Computed values

## Hf2GeSiO8 (I-4)
LDA results
density: 8.307 g/cm³
mean distance to the nearest neighbour: 1.783 Å
lattice constant a: 4.760 Å

## SnTe2O6 (Pa-3, No. 205)
r²SCAN results
density: 5.072 g/cm³
mean distance to the nearest neighbour: 1.893 Å
lattice constant a: 8.506 Å
mean distance from the Te site to its 3 nearest neighbours: 1.873 Å

## LiSbSe2 (Cm)
PBE results
density: 4.850 g/cm³
mean distance to the nearest neighbour: 2.657 Å
lattice constant a: 5.785 Å
lattice constant b: 5.725 Å
lattice constant c: 5.930 Å
β of the conventional cell: 92.05 °

## rock-salt HgTe (Fm-3m)
PBEsol results
density: 10.10 g/cm³
mean distance to the nearest neighbour: 2.999 Å
lattice constant a: 5.998 Å
mean distance from the Hg site to its 6 nearest neighbours: 2.999 Å
experiment: HgTe (cubic, F-43m): density = 8.09 g/cm³

## ordered PbHf0.5Ti0.5O3 (Fm-3m, No. 225), -1% biaxial strain in the (001) plane
r²SCAN results
density: 9.495 g/cm³
mean distance to the nearest neighbour: 2.135 Å
shortest distance from Ti to its first shell of neighbours: 1.942 Å
longest distance from Ti to its first shell of neighbours: 1.983 Å
strain normal to the (001) plane: 0.718 %

## SrMgS2 (P4/mmm, No. 123)
r²SCAN results
density: 3.140 g/cm³
mean distance to the nearest neighbour: 2.851 Å
lattice constant a: 4.041 Å
lattice constant c: 5.702 Å
mean distance from the S site to its 6 nearest neighbours: 2.855 Å

## TaSi7C8 (R3m, No. 160)
r²SCAN results
density: 4.535 g/cm³
mean distance to the nearest neighbour: 1.903 Å
lattice constant a: 3.115 Å
lattice constant c: 61.91 Å
mean distance from the Ta site to its 4 nearest neighbours: 2.060 Å

## ordered Al0.5Ga0.5Sb (P-4m2, No. 115)
PBE results
density: 4.688 g/cm³
mean distance to the nearest neighbour: 2.695 Å
lattice constant a: 4.404 Å
lattice constant c: 6.215 Å
mean distance from the Sb site to its 4 nearest neighbours: 2.695 Å

## ordered Sc0.5Ga0.25Al0.25N (I4/mmm, No. 139)
PBEsol results
density: 4.951 g/cm³
mean distance to the nearest neighbour: 2.074 Å
lattice constant a: 4.369 Å
lattice constant c: 17.05 Å

## CdIn2SnSb4 (Cm, No. 8)
PBEsol results
density: 5.701 g/cm³
mean distance to the nearest neighbour: 2.802 Å
lattice constant a: 15.25 Å
lattice constant b: 4.608 Å
lattice constant c: 7.974 Å
β of the conventional cell: 99.86 °

## VO2 (I41/amd, No. 141)
PBEsol results
density: 4.324 g/cm³
mean distance to the nearest neighbour: 1.903 Å
lattice constant a: 3.736 Å
lattice constant c: 9.130 Å
shortest distance from V to another atom: 1.903 Å
experiment: VO2 (P21/c): density = 4.68 g/cm³

## Sn2SSe (Amm2)
r2SCAN+rVV10 results
density: 5.733 g/cm³
mean distance to the nearest neighbour: 2.638 Å
lattice constant a: 4.155 Å
lattice constant b: 4.171 Å
lattice constant c: 11.65 Å
mean distance from the Sn site to its 5 nearest neighbours: 2.892 Å

## cubic BaSnO3 (Pm-3m)
r²SCAN results
density: 7.137 g/cm³
mean distance to the nearest neighbour: 2.239 Å
lattice constant a: 4.136 Å
mean distance from the Sn site to its 6 nearest neighbours: 2.068 Å
experiment: density = 7.23 g/cm³ (cubic, calculated from lattice constant), a = 4.115 Å (cubic perovskite)

## BiSbSe3 (Pmc21, No. 26)
PBE results
density: 6.251 g/cm³
mean distance to the nearest neighbour: 2.734 Å
lattice constant a: 4.098 Å
lattice constant b: 11.53 Å
lattice constant c: 12.76 Å
mean distance from the Se site to its first shell of neighbours: 2.911 Å

## fluorite-type SnO2
PBE results
density: 7.321 g/cm³
mean distance to the nearest neighbour: 2.231 Å
lattice constant a: 5.152 Å
mean distance from the Sn site to its 8 nearest neighbours: 2.231 Å
experiment: SnO2 (tetragonal, hexagonal or orthorhombic): density = 6.95 g/cm³

## Li8PbGeO8 (Amm2, No. 38)
PBE results
density: 4.029 g/cm³
mean distance to the nearest neighbour: 1.909 Å
lattice constant a: 6.349 Å
lattice constant b: 8.131 Å
lattice constant c: 7.397 Å
mean distance from the Pb site to its 4 nearest neighbours: 2.092 Å